Q: What does SevenNet-l3i5 (machine-learned potential) give for YBO2S in Cmc21?
A: The B_0 is 58 GPa.

Q: What does PBEsol give for SiSn3O8 in C2/m?
A: The B_0 is 206 GPa.

Task: estimate the PBEsol result for Be2SnPbSb4 in I-4.
Answer: B_0 49 GPa

Task: estimate the PET-OMat-S (machine-learned potential) result for AgInSn2 in P4/mmm.
Answer: B_0 42 GPa

Task: estimate the PET-OMat-S (machine-learned potential) result for Hf4NiAl in I422.
Answer: B_0 109 GPa

Q: What does PBEsol give for MgGeSe2 in P-3m1?
A: The B_0 is 64 GPa.

Task: estimate the PBEsol result for CoNiZnGa in I-4m2.
Answer: B_0 186 GPa

Q: What does PET-OMAD-S (machine-learned potential) give for ScInAl2N4 in P2/m?
A: The B_0 is 219 GPa.

Task: estimate the HSE06 result for Na2PdPtP2S8 in Fmmm.
Answer: B_0 21 GPa

Task: estimate the PBEsol result for MoRh2 in P63/mmc.
Answer: B_0 286 GPa

Task: estimate the SevenNet-0 (machine-learned potential) result for YSc2In3Se6 in C2/m.
Answer: B_0 40 GPa

Task: estimate the PET-OMAD-S (machine-learned potential) result for CdHgZnSe3 in Imm2.
Answer: B_0 54 GPa

Q: What does PBEsol give for CsInCl2 in R-3m?
A: The B_0 is 19 GPa.

Q: What does PET-OMat-S (machine-learned potential) give for BaLaZn2Sn2 in P-3m1?
A: The B_0 is 42 GPa.

Q: What does rVV10 give for Sn2MoS2Se4 in P-3m1?
A: The B_0 is 38 GPa.

Q: What does PBEsol give for TiWGeSi3 in P4mm?
A: The B_0 is 178 GPa.